ordered Sb2Se0.25S2.75 (Pm) was studied in r2SCAN+D3(BJ) (remark: doubtful: it includes the strain energy of another functional's geometry), where its alloy formation enthalpy from the Pnma parent compounds Sb2Se3 and Sb2S3 equals 0.950 meV/atom. BiSb5Te9 (Cm) was studied in r2SCAN+D3(BJ), where its hole effective mass (harmonic mean over directions) equals 0.095 m_0. Li2TaNbO6 (R3) was studied in r2SCAN meta-GGA, where its mean atomic volume equals 10.7 Å³ per atom. Within PW91, the (110) surface plane of rutile (TiO2) (slab thickness = 12.9 Å) is found to have a conduction band minimum below the vacuum level of 5.13 eV. When TiO2 (rutile, P42/mnm) is measured, the electron affinity is 3.9 eV (approximate). Within DFT (PBE), ordered Mg0.2Zn0.8S(11-20) (R3m) (slab thickness = 5.8 Å) is found to have a computed direct band gap of 2.721 eV. Within PBE+D3(BJ), a neutral copper interstitial in 1T-TiSe2 (27-atom cell, chemical potentials of the pure elements) is found to have an E_f of 0.07 eV. A neutral W-on-Mo antisite (site 2 of 2) in WMo3Te8 (Imm2) (24-atom cell, from the pure elements) was studied in vdW-DF-cx (remark: doubtful: it includes the strain energy of another functional's geometry), where its E_f equals 0.67 eV. Within DFT (PBEsol), ordered Sn0.25Ge0.75Te(010) (Cm) (slab thickness = 4.2 Å) is found to have a γ_surf of 0.28 J m-2. Within DFT (PBEsol), a thin film exposing the (100) face of CrP (~8 Å thick) is found to have a density of states within about 0.2 eV of the Fermi energy of 0.977 states/eV per atom. Substitutional strontium on the barium site (13-fold site) in Ba3Sc2S6 (Fmmm) (substituted fraction x = 1/9) was studied in DFT (PBEsol), where its substitutional energy equals 0.42 eV. Within HSE06@PBE, ordered In0.2Ga0.8P (Imm2) is found to have a computed maximum gap around the Fermi energy of 2.016 eV and a computed energy of the lowest unoccupied state relative to the highest occupied state of 2.016 eV. Substitutional chlorine on the sulfur site in Na4CaCS (P-6m2) (substituted fraction x = 1/4) was studied in DFT-LDA, where its density of states within about 0.4 eV of the Fermi energy equals 0.144 states/eV per atom. HfWO4(100) (Pmn21) (slab thickness = 4.5 Å) was studied in DFT (PBE) (remark: doubtful: the gap is so narrow that the bands may be crossed or inverted), where its computed band gap E_g equals 0.03 eV. A 2D form of BAs (Fmm2) (layer count 4) was studied in DFT (PBE), where its conduction band minimum below the vacuum level equals 4.35 eV. TiMo(100) (Cmmm) (slab thickness = 9.5 Å) was studied in r2SCAN meta-GGA (remark: doubtful: it includes the strain energy of another functional's geometry), where its γ_surf equals 2.64 J m-2. The (100) surface of CrAs (Pnma) (11.2 Å film) was studied in DFT (PBEsol) (remark: doubtful: the cells may differ in a second way, such as a distortion that only some of them made, so their differences needn't come from the stated change), where its average nearest-neighbor distance equals 2.434 Å, its distance between the top and bottom atomic planes of the slab equals 10.97 Å and its shortest interatomic contact equals 2.414 Å. Within DFT (PBE), Al3InGa2As6 (P1) is found to have an average nearest-neighbor distance around Al (CN = 4) of 2.484 Å. A 2D form of alpha-TiCl3 (R-3) (layer count 2) was studied in optB86b-vdW, where its net magnetization equals 0.25 μ_B/atom. A 2D form of Bi2Te3-type In2Te3 (layer count 2) was studied in DFT-LDA (remark: doubtful), where its density of states within about 0.2 eV of the Fermi energy equals 0.353 states/eV per atom. Within DFT (PBEsol), Hg substituting for Ga in AlCu2GaO4 (P-3m1) (1 in 4) is found to have a net spin magnetic moment per cell of 0.932 Bohr magnetons and a largest single-site spin moment (m_max) of 0.114 Bohr magnetons. Within r2SCAN meta-GGA, Ge substituting for B (site 3 of 5) in B5AlSb6 (P3m1) (1 in 20) (remark: doubtful) is found to have a density of states within about 0.4 eV of the Fermi energy of 0.126 states/eV per atom. Within HSE06+D3(BJ), zinc blende HgSe(110) (F-43m) (slab thickness = 15.5 Å) is found to have a computed direct band gap of 0.685 eV. In experiments on bulk HgSe (F-43m), the band gap is 0.0 eV (zero-gap material). The (100) surface of YSc2InN4 (I4/mmm) (11.6 Å film) was studied in r2SCAN meta-GGA, where its conduction band minimum below the vacuum level equals 2.52 eV. Ir2P (Fm-3m) was studied in DFT (PBEsol), where its density of states within about 0.4 eV of the Fermi energy equals 0.344 states/eV per atom.